DFT results

Crystal	Symmetry	Case	Functional	Result
RbInSe2	I4/mcm	carriers: electrons	PBEsol, with HSE06's band energies	acoustic phonon contribution to electron resistivity (to the nearest 5%) 0.0 %; electron density-of-states effective mass (HSE06) 0.25 m₀
6H-PbI2	P3m1	-	PBEsol, with HSE06's band energies	acoustic phonon contribution to electron resistivity (to the nearest 5%) 0.0 %; μ_n (basal plane) 55 cm²/(V s)
Mg6SbPN2	P4/mmm	carriers: electrons	PBEsol, with HSE06's band energies	acoustic phonon contribution to electron resistivity (to the nearest 5%) 0.0 %; electron density-of-states effective mass (HSE06) 0.47 m₀
rutile GeO2	P42/mnm	carriers: electrons	PBEsol, with HSE06's band energies	acoustic phonon contribution to electron resistivity (to the nearest 5%) 5 %; electron density-of-states effective mass (HSE06) 0.28 m₀
chalcopyrite CuBS2	-	carriers: electrons	PBEsol, with HSE06's band energies	acoustic phonon contribution to electron resistivity (to the nearest 5%) 30 %; electron density-of-states effective mass (HSE06) 0.43 m₀
2H beta-GaSe	-	carriers: electrons	PBEsol, with HSE06's band energies	acoustic phonon contribution to electron resistivity (to the nearest 5%) 10 %; electron density-of-states effective mass (HSE06) 0.26 m₀